The band of the O-H stretch of weakly hydrogen-bonded OH bonded to Si and Y (one mode per cell) at the reacting site after the step Y-O-H* + HfCl4 → Y-O-HfCl3* + HCl (earlier: YCp3 binds at O-H and loses Cp as CpH, then H2O replaces the grafted group's Cp with OH, releasing CpH (twice)) on α-cristobalite SiO2(101) with 4.9 single silanols per nm² (1.6 nm² cell) was studied in rev-vdW-DF2 (remark: not checked against measurements; one OH had gained or lost an atom beforehand, which the equation doesn't show; the product may have lower forms), where its surface-normal component of the infrared intensity per cell equals 220 km/mol.